We ran PBE on the (11-20) ordered In₀.₆Al₀.₄P surface (R3m, no. 160) (6.1 Å thick) and found that its surface energy per unit area is 0.70 J/m2.

We ran PET-OMat-S (machine-learned potential) on the (11-20) WSiC₂ surface (P3m1, no. 156) (6.2 Å thick) and found that its surface energy per unit area is 2.00 J/m2.

We ran MACE-MPA-0 (machine-learned potential) on the (001) Cu₅Al surface (P2/m, no. 10) (19.0 Å thick) and found that its surface energy per unit area is 1.31 J/m2.

We ran MACE-MPA-0 (machine-learned potential) on the (10-10) NaSrAs surface (P-62m, no. 189) (20.2 Å thick) and found that its surface energy per unit area is 0.65 J/m2.

When the (010) Ga₄AlPAs₄ surface (Cm, no. 8) (7.9 Å thick) is calculated with r²SCAN (remark: doubtful: it includes the strain energy of another functional's geometry), the surface energy per unit area is 0.77 J/m2.

When the (11-20) MoSiC₂ surface (P6₃mc, no. 186) (6.2 Å thick) is calculated with PBE, the surface energy per unit area is 1.79 J/m2.

We ran PBEsol on the (110) InPbTe₂ surface (P4/mmm, no. 123) (12.6 Å thick) and found that its surface energy per unit area is 0.21 J/m2.

When the (100) Fe₂GaN surface (P2₁, no. 4) (12.2 Å thick) is calculated with PBEsol, the surface energy per unit area is 0.97 J/m2.

When the (100) surface of LaCuOS (P4/nmm) (5.9 Å film) is calculated with LDA (remark: doubtful: it includes the strain energy of another functional's geometry), the surface energy per unit area is 1.05 J/m2.

We ran PBE on the (11-20) TiSiC₂ surface (R3m, no. 160) (9.6 Å thick) and found that its surface energy per unit area is 1.87 J/m2.

Experimentally, ZnSe (F-43m) has a surface energy of 0.6 J/m² ((110) face, fracture energy, fracture experiments). When the (10-10) wurtzite ZnSe surface (10.5 Å thick) is calculated with PBEsol+D3(BJ) (remark: doubtful: it includes the strain energy of another functional's geometry), the surface energy per unit area is 0.68 J/m2.

When the (111) surface of K2PdCl6 (Fm-3m) (17.2 Å film) is calculated with PBE, the surface energy per unit area is 0.06 J/m2.

When the (110) In₂Si₂O₇ surface (C2/m, no. 12) (10.3 Å thick) is calculated with PBE+D3(BJ), the surface energy per unit area is 1.04 J/m2.

When InAs (F-43m) is measured, the surface energy is 0.43 J/m² (single crystal, (110) face, indentation). When the (001) surface of InAs (Pa-3) (11.3 Å film) is calculated with PBEsol (remark: doubtful: it includes the strain energy of another functional's geometry), the surface energy per unit area is 0.44 J/m2.

When the (100) Hf₂CN surface (C2/m, no. 12) (14.6 Å thick) is calculated with PBEsol (remark: doubtful: it includes the strain energy of another functional's geometry), the surface energy per unit area is 3.59 J/m2.

We ran LDA on a (100) slab of matlockite (PbFCl) (10.2 Å thick) (remark: doubtful: it includes the strain energy of another functional's geometry) and found that its surface energy per unit area is 0.49 J/m2.